o-hafnium oxide in Pca2$_{1}$, No. 29, La$_{\mathrm{Hf}}$, spin magnetic moments of 1 and 0 μB in charge states 0 and -1, respectively | r2SCAN + one-dimensional multiphonon theory with HSE06 coupling (remark: the same atoms are lower as another defect; from an extrapolated curve; near or past the s-wave limit, so it only shows fast capture; such values missed their lab check badly, and real capture can be far faster) | hole capture cross section by direct multiphonon emission at 300 K for the defect in charge state -1 4.2e-15 cm²
Ge-O bond breaking by HCl(aq) in SiGe modeled as a GeH(SiH$_{3}$)$_{2}$-OH cluster, 3 more explicit waters, c(etchant) = 1 mol/L, etchant preassembled, direct reaction with no adduct, alternative to the lowest route found | r2SCAN-D4/SMD//B3LYP-D4 (remark: this method missed its lab check) | ΔG‡(25 °C, largest rise from reactants or any earlier minimum) 29.8 kJ mol⁻¹
InAs (F-43m) with P on 1.56% of the As sites (2.8×10²⁰ cm⁻³), periodic array of neutral dopants, at the undoped r2SCAN+rVV10 lattice, no spin-orbit coupling | DFT (r2SCAN) (remark: not checked against measurements) | number of mobile carriers per dopant in the bands of the host 0.00
bare Ge(100), with buckled dimers (p(2×2)), recoil ejection of Ge from the surface, kick 50° from the outward normal at a random open azimuth to the Ge atom, which has 3 Ge-Ge bonds to the surface and is outermost, 1.28 nm² cell at 0 K, one trajectory after a recoil of 11.08 eV | r2SCAN molecular dynamics | rise in potential energy 14.84 fs into the simulation 1.24 eV | rise in potential energy 31.52 fs into the simulation 3.10 eV | rise in potential energy 52.01 fs into the simulation 4.14 eV | rise in potential energy 73.75 fs into the simulation 4.65 eV | rise in potential energy 100.67 fs into the simulation 4.75 eV | rise in potential energy 127.54 fs into the simulation 4.64 eV
aluminum antimonide in F-43m, No. 216, substitutional Ge on the Al site at the Al-core 90° Shockley partial, Burgers vector 1/6⟨112⟩, line along ⟨110⟩, glide plane (111), core structure: glide set, with the double-period reconstruction, one defect per 17.5 Å of line | dielectric-dependent r2SCAN hybrid on r2SCAN geometries (remark: the same calculation in r2SCAN missed its lab check in Si; includes the potential of a charged line, which depends on the cell) | E$_{b}$ to the dislocation (q = +1, E$_{b}$ > 0 attractive) 1.05 eV
magnesium oxide in Fm-3m, No. 225, (Ga$_{\mathrm{Mg}}$ + V$_{\mathrm{Mg}}$) complex, charge +2, spin 3/2, about C2v symmetry, nucleus: Ga with 6 O at 1.97 to 2.10 Å, part of the defect, 3.58 Å from the atom with the most spin | DD-PBE0 on HSE06 geometries (remark: the isotropic part lacks core polarization) | isotropic hf interaction constant a of ⁶⁹Ga -1.10 MHz | anisotropic part (A∥ − a$_{iso}$)/2 of the ⁶⁹Ga hyperfine interaction 0.18 MHz
oxidative addition reaction Ru(dmbd)(CO)$_{2}$ + HF → RuH(dmbd)F(CO)$_{2}$ in the gas phase, dmbd: 2,3-dimethylbutadiene | ωB97M-V//ωB97X-D3(BJ) (remark: this method missed its lab check on activation energies; part of the path wasn't followed, so the barrier may be higher) | enthalpy of the singlet transition state relative to the separated reactants at 298 K 69.3 kJ mol⁻¹
Ge diffusion along the Cu(111)/Ti-terminated TiN(111) coincidence interface, coincidence-site match of 4:3 surface cells, θ = 30°, TiN strain -2.4%, -2.4% | DFT-PBEsol (remark: the same calculation in r2SCAN missed its lab check; an idealized interface; may depend on the cell's width) | migration activation energy E$_{m}$ of interstitial(cy) Ge parallel to [-101] 0.57 eV | migration activation energy E$_{m}$ of interstitial(cy) Ge parallel to [1-21] 0.57 eV
cyclo[CH$_{2}$CH$_{2}$CH$_{2}$CHCH](ads) → cyclo[CH$_{2}$CH$_{2}$CHCHCH](ads) + H(ads) on Ni/Si-terminated NiSi(010), axes ordered b < a < c | optB88-vdW//rev-vdW-DF2 (remark: the same calculation in rev-vdW-DF2 missed its lab check; the saddle has no imaginary mode on a rigid slab; the barrier may be too low, as DFT didn't follow the whole path) | activation energy (E$_{a}$) relative to the adsorbed reactant state 1.22 eV | saddle-point energy with respect to the gaseous reactant -0.71 eV
tantalum nitride in P-6m2, No. 187, freestanding (0001) thin film (t = 1.3 nm), ordered array of 6.7 chlorine adatoms per nm² on the upper face of 9 atomic layers ending in tantalum on both sides | DFT (r2SCAN) | geometry-optimised interlayer separation (layers 1 and 2 from the top) 1.438 Å | geometry-optimised interlayer separation (layers 2 and 3 from the top) 1.443 Å | geometry-optimised interlayer separation (layers 3 and 4 from the top) 1.441 Å
gas-phase reaction TaFI$_{4}$ + HF → TaF$_{2}$I$_{3}$ + HI | transition-state theory with Eckart tunneling on ωB97M-V//ωB97X-D3(BJ) (remark: this method missed its lab check on rates) | log10 of the per-collision reaction probability at 100 °C in the high-pressure limit -4.1 | log10 of the per-collision reaction probability at 200 °C in the high-pressure limit -4.1 | log10 of the per-collision reaction probability at 300 °C in the high-pressure limit -4.0 | log10 of the per-collision reaction probability at 400 °C in the high-pressure limit -3.9
boron nitride in F-43m, No. 216, (Mg$_{\mathrm{B}}$ + H$_{\mathrm{i}}$) complex, most stable geometry for each charge state | DD-r2SCAN (remark: not checked against measurements) | defect relaxation volume for q = 0 12.1 Å^3 | formation energy sensitivity to equibiaxial tensile strain in the (001) plane for the defect with charge 0, ∂E$_{form}$/∂ε -487 meV/% | dE_f/dε for uniaxial stress ∥ [110] (ε > 0 in tension, q = 0, min. over orientations) -266 meV/% | highest slope of formation energy vs. tensile strain among defect orientations, uniaxial stress along [110], charge 0 -226 meV/%